Simulation summary

Task: estimate the HSE06 (relaxed in HSE06) result for H interstitial in amorphous In-Ga-O (In:Ga = 1:1) (180-atom sample no. 2, Fermi level at the conduction band minimum, against ½H2) (remark: a learned potential made the glass; the activation energy is too high, to judge by measurements).
Answer: E_f + Em (lowest formation energy, long-range migration barrier), q = +1 0.27 eV

Task: estimate the DFT (PBEsol) result for zinc blende Al0.75Sc0.25N with Ca on 4.17% of the cation sites and O on 4.17% of the anion sites (stress-free, one quasi-random Al34Sc12Ca2N46O2 cell) (remark: not checked against measurements).
Answer: ΔE vs. wurtzite (B4) 109.0 meV per formula unit